Simulation summary

Sn2Pd2Mg (P-3m1)
functional: r²SCAN
net magnetic moment: 0.00 μB per atom

BeGeN2 (Cmmm)
functional: HSE
net magnetic moment: 0.00 μB per atom